[r²SCAN] titanium cobalt silicide (TiCo₆Si₅) (P2/m, No. 10), neutral silicon vacancy (V_Si) (8-fold site), simulation box of 48 atoms (remark: doubtful: it relaxed to a cell whose proportions differ from the given one's by over 8%): density of states N(E) averaged over approximately EF ± 0.4 eV = 0.280 states/eV per atom, spin polarization P close to the Fermi level = 59.35 %, total magnetic moment per cell = 20.48 μB, largest on-site spin moment = 0.970 μB
[r²SCAN] calcium nickel silver carbide (Ca₂NiAgC) (P4/mmm, No. 123), neutral silver vacancy (V_Ag), simulation box of 30 atoms: density of states N(E) averaged over approximately EF ± 0.4 eV = 0.378 states/eV per atom
[r²SCAN] γ2-Mn5Al8 (R3m), Ta substituting for Mn (next to 7 Al and 5 Mn), 1 in 10: density of states N(E) averaged over approximately EF ± 0.4 eV = 0.508 states/eV per atom, spin polarization P close to the Fermi level = -18.61 %, total magnetic moment per cell = 26.1 μB, largest on-site spin moment = 3.400 μB
[GGA-PBEsol] intermetallic MgMnPd₁₄ (P4/mmm, No. 123), neutral manganese-on-palladium antisite (Mn_Pd) (site 1 of 5), simulation box of 32 atoms: density of states N(E) averaged over approximately EF ± 0.4 eV = 1.104 states/eV per atom, spin polarization P close to the Fermi level = 1.28 %, total magnetic moment per cell = 15.57 μB, largest on-site spin moment = 3.984 μB
[r²SCAN] intermetallic MoIr₇ (Fm-3m, No. 225): density of states N(E) averaged over approximately EF ± 0.4 eV = 0.751 states/eV per atom
[GGA-PBEsol] intermetallic LaIrAl₆ (P4/mmm, No. 123), substitutional germanium on the aluminum site (Ge_Al) (9-fold site), sublattice concentration 1/24: density of states N(E) averaged over approximately EF ± 0.4 eV = 0.328 states/eV per atom
[HSE06] intermetallic TiRu₂NiAl₂ (P4mm, No. 99): density of states N(E) averaged over approximately EF ± 0.4 eV = 0.261 states/eV per atom
[r²SCAN] intermetallic IrCo₆Ni (P-6m2, No. 187), neutral interstitial hydrogen (Hᵢ), simulation box of 24 atoms: density of states N(E) averaged over approximately EF ± 0.4 eV = 0.742 states/eV per atom, spin polarization P close to the Fermi level = -54.87 %, total magnetic moment per cell = 36.57 μB, largest on-site spin moment = 1.938 μB
[TM] CaRh4P3 (P4/mmm): density of states N(E) averaged over approximately EF ± 0.4 eV = 0.374 states/eV per atom
[MS0] tantalum cobalt silicide (TaCoSi) (Pnma, No. 62), neutral tantalum vacancy (V_Ta), simulation box of 24 atoms: density of states N(E) averaged over approximately EF ± 0.4 eV = 0.557 states/eV per atom
[SOGGA11] intermetallic Pd₂CuSn (P4/mmm, No. 123), substitutional lead on the tin site (Pb_Sn), sublattice concentration 1/8: density of states N(E) averaged over approximately EF ± 0.4 eV = 0.423 states/eV per atom
[r2SCAN+rVV10] intermetallic Ni₅AuCu₂In₄ (P3m1, No. 156), substitutional zinc on the copper site (Zn_Cu) (next to 3 Au, 5 In and 6 Ni), sublattice concentration 1/6: density of states N(E) averaged over approximately EF ± 0.4 eV = 0.493 states/eV per atom